In5La3O12 [Ia-3d, No. 230] was studied in DFT (r2SCAN), where its B_0 equals 131 GPa.
Within HSEsol, ZrBi8Y7Ca8Se32 [C2/m, No. 12] is found to have a formation energy per atom of -1.5 eV per atom.
When Pd2Si (P-62m) is measured, the work function is 5.1 eV (approximate mid-value of reported values). Within DFT-PBEsol, the (30-32) surface of Pd2Si [P-62m] is found to have an electron work function of 4.8 eV.
Within r2SCANh, Zn15CdBa8O24 [Fmm2, No. 42] is found to have a theoretical electronic band gap E_g with SOC included of 2.83 eV, a ρ of 6.66 g/cc and a decomposition energy ΔE_d (compound minus competing phases) of 30 meV atom⁻¹.